Simulation summary

HfO2 (space group Pca21), Si on Hf's site next to a vacancy of O, charge -1, spin 1/2, on the O site with 3 Hf at a mean 2.10 Å, about C1 symmetry, nucleus: O with 3 Hf at 2.08 to 2.12 Å, 2.73 Å from the atom with the most spin by hybrid DFT (HSE06) (remark: the electron may be partly the host's own) → Fermi contact hyperfine coupling a$_{iso}$ of ¹⁷O -29.2 MHz, anisotropic part b of the ¹⁷O hyperfine interaction (A∥ = a$_{iso}$ + 2b) -3.50 MHz, quadrupolar coupling constant χ of oxygen-17 -1.50 MHz, EFG asymmetry parameter η 0.88, spin density integrated over the atom's Voronoi cell 0.035 electrons, atomic s spin population ρ$_s$ (PAW sphere) 0.003 electrons
sapphire (alumina), vacancy-C pair (V$_{\mathrm{Al}}$–C$_{\mathrm{Al}}$), charge +3, spin 5/2, about C1 symmetry, nucleus: O with 4 Al at 1.87 to 1.98 Å, 9.23 Å from the atom with the most spin by DD-PBE0 on HSE06 geometries → Fermi contact hyperfine coupling a$_{iso}$ of ¹⁷O -6.13 MHz, anisotropic part b of the ¹⁷O hyperfine interaction (A∥ = a$_{iso}$ + 2b) -4.57 MHz, quadrupolar coupling constant χ of oxygen-17 3.15 MHz, spin density integrated over the atom's Voronoi cell 0.130 electrons